First-principles data

Q: What does r²SCAN+rVV10+SOC give for PbSnS2 (space group Amm2)?
A: The atomic volume is 25 Å^3/atom.

Task: estimate the DFT-PBEsol result for BaSrMgWO6 (space group F-43m) (at 2.5 GPa).
Answer: atomic volume 13 Å^3/atom

Task: estimate the r²SCAN+SOC result for Fe2Pd3Cu (space group P4/mmm).
Answer: computed energy gap 0.0 eV

Q: What does PET-MAD-S 1.6 (machine-learned potential) give for Zr6WPt (space group I4/mmm) (-1.6% [110] uniaxial strain)?
A: The min. optical phonon freq. at Γ (imag. as negative) is 90.89 cm^-1.

Q: What does DFT-PBEsol give for InAl3Sb4 (space group Pmm2) (-1.6% uniaxial strain along [100])?
A: The computed E_g^dir is 0.881 eV.

Q: What does PET-OMat-S (machine-learned potential) give for Sc3HfCu2 (space group P4/mmm)?
A: The B_0 is 82 GPa.

Q: What does SevenNet-l3i5+D3(BJ) (machine-learned potential) give for Cs3TeO4F (space group P-43m)?
A: The polycrystalline P-wave velocity is 2.930 km/s, the transverse sound velocity v_t of the polycrystalline aggregate is 1.474 km/s and the Debye temperature from elastic wave velocities is 165.0 K.

Task: estimate the DFT-HSE06 result for SrSnSeO6 (space group P312).
Answer: computed energy gap 4.4 eV

Task: estimate the PET-OMAD-S+D3(BJ) (machine-learned potential) result for InSb3STe3Se2 (space group Cm).
Answer: B_0 48 GPa

Q: What does PBEsol+DMFT give for Cs2KRhH6 (space group Fm-3m)?
A: The maximum dynamically screened moment of a d shell in the paramagnetic state is 0.000 μB and the maximum equal-time d-shell moment is 1.057 μB.

Q: What does DFT-PBEsol give for GaAlP2 (space group P-4m2) (-1.5% [100] uniaxial strain)?
A: The elastic strain energy is 1.960 meV/atom and the axial stress under uniaxial loading (tensile positive) is -2.013 GPa.

Q: What does GFN1-xTB (tight binding) give for SnCSi6 (space group Pmm2)?
A: The isotropic shear modulus μ (Hill approximation) is 41.90 GPa, the modulus of elasticity (Hill average) is 109.4 GPa, the highest Gamma-point phonon wavenumber of the calculated cell is 522.1 cm^-1, the alloy formation enthalpy from the Pmmn parent compounds SnSi3 and CSi3 is 89.86 meV/atom, the Poisson's ratio (Voigt–Reuss–Hill average) is 0.305 and the theoretical Vickers hardness (H_v, empirical model) is 6.328 GPa.